Calculated properties

With r2SCAN meta-GGA, we obtain for TaWMo4RuIr (space group Pmm2) a ΔEf of -0.08 eV/atom. Calculations on a (100)-oriented surface of orthorhombic YFeO3 (space group Pnma) (5.5 Å film) with r2SCAN meta-GGA yield a work function Φ of 4.03 eV. With r²SCAN+SOC, we obtain for Hf2ZrAl (space group P4/mmm) a density of states N(E) averaged over approximately EF ± 0.4 eV of 0.783 states/eV per atom. With mBEEF, we obtain for Cr substituting for V in V2AlC MAX phase (space group P63/mmc) (1 in 16) (remark: doubtful: it includes the strain energy of another functional's geometry) an energy of substitution of 1.22 eV. Calculations on the (10-10) surface of Zr2N (space group P-3m1) (8.5 Å film) with DFT (PBEsol) yield a density of states N(E) averaged over approximately EF ± 0.2 eV of 1.248 states/eV per atom. Calculations on a neutral Ni-on-Al antisite defect (next to 6 Al, 6 Ni and 2 Rh) in RhNi4CuAl6 (space group Amm2) (24-atom cell) with optB86b-vdW yield a density of states N(E) averaged over approximately EF ± 0.4 eV of 0.459 states/eV per atom. Calculations on La2Ga2Te2SeS (space group Pm) with HSE06 hybrid DFT (remark: doubtful: it includes the strain energy of another functional's geometry) yield a mixing energy relative to LaGaTeSe and LaGaTeS in the Pm structure of 3.947 meV/atom. With PET-OMAD-S (machine-learned potential), we obtain for Sc3RhIn3Sn2 (space group P-62m) a lowest zone-center optical phonon frequency (negative if imaginary) of 68.44 cm⁻¹.